DFT results

| formula | symmetry | case | functional | remark | isotropic ¹⁷O hyperfine coupling a [MHz] | axial ¹⁷O hyperfine coupling b (A∥ = a + 2b) [MHz] | quadrupole coupling eQVzz/h of ¹⁷O [MHz] | net spin on the atom (in its Voronoi cell) [electrons] |
|---|---|---|---|---|---|---|---|---|
| monoclinic hafnium oxide | P21/c | magnesium–tin complex (MgHf–SnHf), charge -1, spin 1/2, about C1 symmetry, nucleus: O with 2 Hf at 1.98 to 2.01 Å and 1 Mg at 2.13 Å, 2.73 Å from the atom with the most spin | DD-PBE0 on HSE06 geometries | this charge is never the stable one | -4.95 | -6.21 | 1.25 | 0.034 |